DFT results

compound  space group  system  functional  computed band gap [eV]  lab value
rock salt CsH  Fm-3m, #225  -  PBE0@PBE  3.85  band gap = 4.4 eV (at zero pressure)
Al₃InSc₄N₈  C2/m, #12  -  HSE  2.17  -
MoNa₂O₄  Fd-3m, #227  uniaxial [001] strain of +1%, laterally clamped  r²SCAN  4.85  unstrained MoNa2O4 (Fd-3m): optical gap = 4.57 eV (absorption edge from [F(R)hv]^2 plot, UV-Vis diffuse reflectance)
SnSi₅C₆  P3m1, #156  under an applied pressure of 3 GPa  GGA-PBEsol  0.59  -
Al₃InPAs₃  Cm, #8  -  WC  1.34  -
Bi₂CdTe₄  -  two-dimensional structure, lattice fixed to that of MnBi₂Te₄  r²SCAN  1.01  -
AlBiO₃  R3m, #160  (0001) biaxial strain, ε = -2.4%  r²SCAN  3.18  -
TaSiCSn  Pmm2, #25  -0.5% [001] uniaxial strain  GGA-PBE  0.00  -
calcite-type AlBO3  R-3c  +1.5% biaxial strain in the (0001) plane  RPBE  5.93  -
PtHfS₄  P2/m, #10  (100) biaxial strain, ε = -0.75%  rev-vdW-DF2  0.77  -
AlIrRuTi  P4mm, #99  +1.5% [001] uniaxial strain  HSE03  0.00  -
rock salt AgCl  -  shear strain of +1.5% between the [001] and [110] directions  GW (G₀W₀@PBE)  2.12  unstrained AgCl (rock-salt, Fm-3m): band gap = 3.2 eV (300 K, indirect)
RbPbI2Br  P4/mmm  at 1 GPa  r²SCAN  1.37  -
SnZrPb₂O₆  Amm2, #38  (100) biaxial strain, ε = -2%  PBE0@PBE  4.61  -
Hf₂SrBaO₆  P4/mmm, #123  +1.6% [100] uniaxial strain  GGA-PBEsol  3.51  -
GeBiInTe₄  -  two-dimensional structure, biaxially strained in plane by -1%  GGA-PBE  0.40  -
ZrHf₃O₈  Pm-3m, #221  -  GW (G₀W₀@PBE)  4.83  -
scheelite-type TcAgO₄  I4₁/a, #88  -  LDA  0.98  -
Zr₂PbBaO₆  P4/mmm, #123  -  PBE+U  3.35  -
SiGe  P-6m2, #187  -  MS2  0.77  Si0.5Ge0.5 (alloy, amorphous): optical gap = 1.45 eV (film, hydrogenated a-Si,Ge:H, about 50 at.% Ge, glow discharge, Tauc plot)
NiCoCaAs₂  I-4m2, #119  -  GGA-PBE  0.00  -
VSeTe  -  two-dimensional structure, biaxially strained in plane by +1%  GGA-PBEsol  0.19  -
SnGeTe₂  Cm, #8  -  rSCAN  0.59  -
vacancy-ordered double perovskite MoCs₂Cl₆  -  -  HSE03  0.00  -